Simulation summary

## N on O's site in amorphous In-Ga-Zn oxide (In:Ga:Zn = 2:3:1), at an O site originally bonded to Ga at 1.86 Å, Ga at 2.06 Å, In at 2.20 Å, In at 2.23 Å
DD-PBE0 results
remark: a learned potential made the glass; not checked against measurements, and a related check on crystals missed; one site in one model
reaction energy of filling the O vacancy (negative if favourable) (from ½N2, charge 0 when empty and -1 when filled, Fermi level at the conduction band minimum): -1.27 eV
reaction energy of filling the O vacancy (negative if favourable) (from ½N2, charge +2 when empty and -1 when filled, Fermi level at the conduction band minimum): -2.58 eV

## electron-induced heterolytic cleavage TaCl3Br → TaCl2Br⁺ + Cl⁻ in the gas phase
ωB97M-V//ωB97X-D3(BJ) results
remark: not checked against measurements
thermochemical threshold energy at 0 K: 8.32 eV